Computed values

r²SCAN predicts that SnPd2SrAs in P4/nmm has an average volume per atom of 21.9 Å³ per atom.
r²SCAN predicts that BaMgGa2Sn2 in P-3m1 has a closest Ga–Sn contact distance of 2.81 Å, a closest Mg–Ga contact distance of 3.04 Å and a closest Ba–Sn contact distance of 3.57 Å.